Task: estimate the transition-state theory on rev-vdW-DF2//r2SCAN+rVV10 result for the reaction C5H9O2* + H2 → tBuCOOH + H* at a full inhibitor layer of pivalic acid (bound by tBuCOOH + OH* → C5H9O2* + H2O; 0.7 per nm²) on methylated amorphous SiO2 with 2.8 × 10¹⁴ Si-CH3/cm² and 1.4 × 10¹⁴ OH/cm² (SiOCH model) (1.45 nm² supercell, gas pressure 10 Pa) (remark: r2SCAN+rVV10 missed its lab check on layers' densities and losses; one patch of a glass that a learned potential made; the slab may have a lower form).
Answer: Arrhenius activation energy Ea with the adsorbed state as initial state, T = 250 °C 1.72 eV, base-10 logarithm of the unimolecular rate constant from the adsorbed state in s⁻¹ at 250 °C -7.4, base-10 logarithm of the reverse rate coefficient in s⁻¹ at 250 °C 4.3 and log10 γ (γ = reaction probability per collision) at 250 °C -19.3